VO2 (space group No. 14) by PBEsol → bandwidth W of the frontier d manifold 2.52 eV, largest hopping integral in the frontier d bands 0.319 eV, number of dimensions spanned by the strong hopping paths 3, frontier d-level spread 0.58 eV
CdNbBr6 (space group No. 149) by PBEsol → bandwidth W of the frontier d manifold 0.66 eV, largest hopping integral in the frontier d bands 0.106 eV, frontier d-level spread 0.02 eV